{"formula": "CdO6SrTe2", "sg": "P1", "xc": "DD-r2SCANH with spin-orbit coupling", "calculated band-gap energy [eV]": 5.19}